First-principles data

CoAl(100)/CaS(100) stack by r²SCAN+rVV10 => shortest distance across 2.35 Å, interface dipole 1.49 eV
K2Te(111) on top of Na3P(0001), lattice match 2 by r²SCAN+rVV10 with HSE06 band edges => valence offset (film less substrate) -1.04 eV, conduction offset (film less substrate) 0.587 eV
SnO(001) on top of GeSe(001) by r²SCAN+rVV10 with HSE06 band edges => valence offset (film less substrate) 0.289 eV, conduction offset (film less substrate) -0.801 eV
MgCl2(0001) on top of SrGd2O4(100) by r²SCAN+rVV10 with HSE06 band edges (remark: 4f levels left out) => valence offset (film less substrate) -4.03 eV, conduction offset (film less substrate) -2.12 eV
MoSi2 on top of Cd2SeTe(001) by r²SCAN => interface energy 1.97 J/m²
Si/Ge0.96875Sn0.03125 on Si0.96Ge0.04(110) by HSE06 + spin-orbit coupling => electron barrier from the first layer into the second 0.0695 eV, hole barrier from the first layer into the second -1.13 eV, calculated first layer's gap 1.11 eV, calculated second layer's gap 0.0515 eV
Fm-3m CoO(100) on Fm-3m MgO(100) by r²SCAN+rVV10 with HSE06 band edges => valence offset (film less substrate) 1.84 eV, conduction offset (film less substrate) -1.24 eV
Fm-3m Co2FeAl(100) on I-42d CuAlTe2(001) by r²SCAN+rVV10 => shortest distance across 2.34 Å, interface dipole -1.30 eV